HSE06 ΔSCF on r2SCAN+rVV10 geometries predicts that a Cl atom (bonded to W, and to Hf of the surface) of intact adsorbed WCl6 on amorphous HfO2 with 6.7 OH groups/nm² (coverage = 0.84/nm2) (remark: its lab check passed, but had no case like this; one small patch, and a learned potential made the glass; at best metastable, as a reacted form is lower; a bond of the surface opens) has a Cl 2p3/2 BE (vs. E_vac of the adsorbate-free surface, one-point calibration to experiment) of 202.49 eV.